Simulation summary

Al3Ni5 (Cmmm), +2% biaxial strain in the (100) plane; r²SCAN+rVV10; D(E) averaged from about 0.2 eV below to about 0.2 eV above EF 0.512 states/eV per atom; strain energy Es 4.597 meV atom⁻¹; ⟨σ∥⟩ (tension positive) 2.384 GPa